First-principles data

| Crystal | Symmetry | Case | Functional | Remark | Result |
|---|---|---|---|---|---|
| monoclinic Mg2LiTlSe4 | No. 8 | - | MACE-MPA-0 (machine-learned potential) | - | lowest optical phonon at the zone centre (negative if imaginary) 39.92 cm⁻¹ |
| orthorhombic ScIn2N3 | No. 36 | using the ScGa2N3 cell parameters | hybrid DFT (HSE06) | - | calculated band gap 2.44 eV |
| hexagonal CsAcSe2 | No. 194 | biaxially strained by +1.6% in the (11-20) plane | DFT (PBEsol) | - | lowest optical phonon at the zone centre (negative if imaginary) 23.78 cm⁻¹; mean electronic relative permittivity 5.055; long-wavelength refractive index (mean over directions) 2.248 |
| ScAlN2 | P4/nmm | - | PET-OMAD-S (machine-learned potential) | without LO-TO splitting | top optical phonon 765 cm-1 |